1. (1 0 0)-oriented Sr2CuGaO3S surface in No. 129, 9.6 Å film: r2SCAN meta-GGA electron affinity 2.73 eV
2. SnPtSSe3 in No. 8, freestanding sheet, 2 layers: r2SCAN+D3(BJ) (remark: doubtful) electron affinity 5.09 eV
3. NaLi2LaP2 in P-3m1, (10-10) surface, 11.1 Å film: HSE06 hybrid DFT electron affinity 3.08 eV
4. scandium monoantimonide (ScSb) in No. 194, (11-20) surface plane, 4.1 Å film: HSE06 hybrid DFT (remark: doubtful: this k-mesh is coarse for a metal) electron affinity 4.65 eV
5. Sb2SeTe2 in No. 11, freestanding sheet, 3 layers: HSE06+D3 electron affinity 4.35 eV
6. (0 1 0)-oriented ordered Mg0.5Zn0.5Se0.75Te0.25 surface in No. 8, 8.3 Å film: MS1 electron affinity 3.26 eV
7. K2PdS2 in Cmc21, (010) surface, 22.9 Å film: r2SCAN+SOC electron affinity 2.77 eV
8. (0 1 0)-oriented ordered Mg0.2Cd0.8Se surface in No. 8, 8.6 Å film: r2SCAN+D4 electron affinity 4.05 eV
9. (0 1 0)-oriented Li3AlGa2O6 surface in No. 8, 13.8 Å film: r2SCAN+D3(BJ) electron affinity 3.89 eV
10. (1 0 0)-oriented Mg2AgAlSe4 surface in No. 121, 8.9 Å film: r2SCAN meta-GGA electron affinity 4.50 eV
11. (1 0 0)-oriented SrO3 surface in No. 41, 14.7 Å film: r2SCAN+D3(BJ) electron affinity 1.46 eV
12. TeSe2 in R-3m, sheet, 3 layers: r2SCAN+D3(BJ) electron affinity 5.21 eV
13. ZnTiN2 in Pna21, (010) surface, 16.2 Å film: r2SCAN+rVV10 electron affinity 2.54 eV
14. silicon monotelluride (SiTe) in No. 36, freestanding sheet, 3 layers: rev-vdW-DF2 electron affinity 4.25 eV
15. (1 0 0)-oriented TlHBr2 surface in No. 140, 14.7 Å film: HISS electron affinity 2.99 eV
16. Li2SnO3 in Cmc21, (100) surface, 15.1 Å film: DFT-LDA electron affinity 4.35 eV